Computed values

1. InPS4 (#82): r²SCAN+rVV10 net spin moment 0.0 μB per atom
2. Bi2CuFeO6 (#146): hybrid DFT (HSE06) (remark: without scattering by spins, k-mesh untested) κL along a at 300 K (HSE06, BTE) 3.55 W/mK, b-axis lattice thermal conductivity at 300 K (HSE06, phonon BTE) 3.55 W/mK, phonon thermal conductivity along c at 300 K from Boltzmann transport calculations with the HSE06 hybrid functional 2.55 W/mK, average isotopically pure lattice thermal conductivity at 300 K (BTE, HSE06) 3.22 W/mK, κL along the highest-κL direction (BTE, HSE06, 300 K) 3.55 W/mK
3. Mn4CoNi3 (#229): DFT (r2SCAN) density ρ 7.70 g/cm³, decomposition energy (negative if stable) -8 meV/atom, E_coh 4.24 eV atom⁻¹, DOS(EF) 0.17 per eV per atom
4. Cu3Ni2VO6 (#12): DFT (r2SCAN) heat of formation -1.3 eV atom⁻¹
5. Cs2CuNbTe4 (Fddd): DFT (r2SCAN) density ρ 4.75 g/cm³, decomposition energy (negative if stable) 2 meV/atom, E_coh 3.44 eV atom⁻¹
6. ZnAl2SnN4 (#82): Boltzmann equation in the hybrid HSE06 off-diagonal fraction κOD/κL at 300 K from phonon Boltzmann transport at the HSE06 level 0.15 %, HSE06 Boltzmann-transport lattice thermal conductivity anisotropy (highest/lowest direction) at 300 K 1.02, LTC in the most thermally resistive direction at 300 K from the phonon Boltzmann equation at the HSE06 level 54.82 W/mK, mean relative phonon linewidth at 300 K (BTE, HSE06) 0.47 %, HSE06-BTE ⟨κl⟩ at 300 K 55.45 W/mK, directionally averaged HSE06 κL at 300 K with 20 nm grains 5.9 W/mK
7. (11-1)-oriented lithium tetrafluoroaluminate surface (#14): r²SCAN+rVV10 surface energy σ 0.8 J m-2
8. Ba3GaN3HF (#9): DFT (r2SCAN) calculated electronic band gap 1.9 eV